Task: estimate the PET-OMat-S (machine-learned potential) result for Ti8NiCd3 (P4/mmm) (remark: without LO-TO splitting).
Answer: highest zone-center phonon frequency 292 cm-1

Task: estimate the SevenNet-0 (machine-learned potential) result for AgRh2Ge (Fm-3m, #225) (remark: without LO-TO splitting).
Answer: highest zone-center phonon frequency 180 cm-1

Q: What does PET-OMat-S (machine-learned potential) give for GeSb2Se4 (I-4m2, #119) (remark: without LO-TO splitting)?
A: The highest zone-center phonon frequency is 138 cm-1.

Q: What does DFT-PBEsol give for vacancy-ordered double perovskite cesium tin(IV) bromide (Fm-3m, #225) (remark: without LO-TO splitting)?
A: The highest zone-center phonon frequency is 206 cm-1.
As measured, Cs2SnBr6 (Fm-3m) has a highest zone-centre phonon of 222 cm⁻¹ (298 K, nu3 (t1u) mode).